DFT results

fluorinated wurtzite-phase ZnO(10-10) carrying 11.9 F/nm², surface Zn atom (bonded to O and 2 F, and to Cl of the adsorbate; 1.3 Å below the adsorbate-free surface's top heavy atom) beside reacted SiCl4 (split into Cl3Si (on O) and Cl (on Zn)), adsorption density 0.75 nm⁻² by r2SCAN ΔSCF on r2SCAN+rVV10 geometries (remark: its lab check passed, but had no case like this; the surface is metastable, as it has a lower form; other products may be lower) => core-level Zn 2p3/2 binding-energy shift (relative to the substrate's own line) 0.78 eV, initial-state part of the Zn 2p3/2 shift (relative to the substrate's own line) 0.21 eV, final-state (screening) part of the Zn 2p3/2 shift (relative to the substrate's own line) 0.57 eV
sphalerite-type ZnS(110) with one H2S for each top-layer Zn, one third of them dissociated into SH and H, surface Zn atom (bonded to 3 S, and to Cl of the adsorbate; 2.0 Å below the adsorbate-free surface's top heavy atom) beside reacted HCl (split into Cl (on Zn) and H (on S)), adsorption density 0.82 nm⁻² by HSE06 ΔSCF on r2SCAN+rVV10 geometries (remark: its lab check passed, but had no case like this; the surface is metastable, as it has a lower form; other products may be lower) => core-level Zn 2p3/2 binding-energy shift (relative to the substrate's own line) -0.22 eV